[hybrid DFT (HSE06)] Sn2SSe in No. 160, neutral S vacancy, 28-atom cell: theoretical largest gap near EF = 0.283 eV, theoretical gap between the highest occupied and lowest unoccupied levels = 0.251 eV
[DFT (r2SCAN)] wurtzite GaAs in No. 186, W at the Ga position, 1 in 24: theoretical largest gap near EF = 0.584 eV, theoretical gap between the highest occupied and lowest unoccupied levels = 0.000 eV; vs experiment: undoped GaAs (sphalerite, F-43m): band gap 1.42 eV (298 K)
[DFT (r2SCAN)] strontium tin sulfide (SrSnS2) in No. 26: theoretical largest gap near EF = 0.229 eV, theoretical gap between the highest occupied and lowest unoccupied levels = 0.229 eV
[hybrid DFT (HSE06)] Cu8Zn4Sn4SeS15 in No. 8: theoretical largest gap near EF = 1.283 eV, theoretical gap between the highest occupied and lowest unoccupied levels = 1.283 eV
[hybrid DFT (HSE06)] InGaAsSb in No. 1, neutral As on the Ga site (next to 3 As and 1 Sb), 32-atom cell: theoretical largest gap near EF = 0.814 eV, theoretical gap between the highest occupied and lowest unoccupied levels = 0.814 eV
[hybrid DFT (HSE06)] Mg3Pb3S4Se2 in No. 5, neutral Se on the S site (3-fold site), 36-atom cell: theoretical largest gap near EF = 1.764 eV, theoretical gap between the highest occupied and lowest unoccupied levels = 1.764 eV
[DFT-PBEsol] Zn3Si3WO12 in No. 146: theoretical largest gap near EF = 3.705 eV, theoretical gap between the highest occupied and lowest unoccupied levels = 3.705 eV
[DFT-PBEsol] Ga6PAs5 in No. 25, Sn at the Ga position (site 1 of 4), 1 in 24: theoretical largest gap near EF = 0.410 eV, theoretical gap between the highest occupied and lowest unoccupied levels = 0.000 eV